Simulation summary

intermetallic PdPt₂Ag [No. 166]; r2SCAN; mean Bader basin volume V_Bader of Pd 14.3 Å^3; mean Bader basin volume V_Bader of Pt 16.7 Å^3; mean Bader basin volume V_Bader of Ag 14.6 Å^3
Cs₃Mg₂CdCl₉ (cesium magnesium cadmium chloride) [No. 164]; r2SCAN+rVV10; mean Bader basin volume V_Bader of Cs 34.5 Å^3; mean Bader basin volume V_Bader of Mg 5.6 Å^3; mean Bader basin volume V_Bader of Cd 15.4 Å^3; mean Bader basin volume V_Bader of Cl 29.7 Å^3
intermetallic HfZr₂Pt₉ [No. 123]; r2SCAN; mean Bader basin volume V_Bader of Hf 11.4 Å^3; mean Bader basin volume V_Bader of Zr 11.4 Å^3; mean Bader basin volume V_Bader of Pt 17.8 Å^3
Cs₃LaAc₂Te₆ (cesium lanthanum actinium telluride) [No. 12]; r2SCAN+rVV10; mean Bader basin volume V_Bader of Cs 41.6 Å^3; mean Bader basin volume V_Bader of La 24.3 Å^3; mean Bader basin volume V_Bader of Ac 27.9 Å^3; mean Bader basin volume V_Bader of Te 54.8 Å^3
BiCoFeO₅ (bismuth cobalt iron oxide) [No. 55]; r2SCAN+U; mean Bader basin volume V_Bader of Bi 15.3 Å^3; mean Bader basin volume V_Bader of Co 7.0 Å^3; mean Bader basin volume V_Bader of Fe 8.5 Å^3; mean Bader basin volume V_Bader of O 11.7 Å^3
intermetallic Nb₄Mn₂In₅ [No. 10]; r2SCAN; mean Bader basin volume V_Bader of Nb 17.0 Å^3; mean Bader basin volume V_Bader of Mn 13.9 Å^3; mean Bader basin volume V_Bader of In 22.3 Å^3
intermetallic BaZnSn₂ [No. 63]; r2SCAN; mean Bader basin volume V_Bader of Ba 29.1 Å^3; mean Bader basin volume V_Bader of Zn 19.6 Å^3; mean Bader basin volume V_Bader of Sn 34.0 Å^3
intermetallic SrMgCu [No. 71]; r2SCAN; mean Bader basin volume V_Bader of Sr 23.2 Å^3; mean Bader basin volume V_Bader of Mg 20.4 Å^3; mean Bader basin volume V_Bader of Cu 36.6 Å^3
ZnPt2RhO6 [Cmmm]; r2SCAN; mean Bader basin volume V_Bader of Zn 9.6 Å^3; mean Bader basin volume V_Bader of Pt 12.9 Å^3; mean Bader basin volume V_Bader of Rh 15.3 Å^3; mean Bader basin volume V_Bader of O 10.1 Å^3
Rb2Cu3PuF12 [P-1]; r2SCAN+U; mean Bader basin volume V_Bader of Rb 29.6 Å^3; mean Bader basin volume V_Bader of Cu 9.0 Å^3; mean Bader basin volume V_Bader of Pu 16.6 Å^3; mean Bader basin volume V_Bader of F 15.7 Å^3
Ac2O2S [P-3m1]; r2SCAN; mean Bader basin volume V_Bader of Ac 23.2 Å^3; mean Bader basin volume V_Bader of O 16.5 Å^3; mean Bader basin volume V_Bader of S 31.3 Å^3
Ag3InZrTe4 [P-43m]; r2SCAN+rVV10; mean Bader basin volume V_Bader of Ag 26.7 Å^3; mean Bader basin volume V_Bader of In 34.0 Å^3; mean Bader basin volume V_Bader of Zr 16.9 Å^3; mean Bader basin volume V_Bader of Te 43.5 Å^3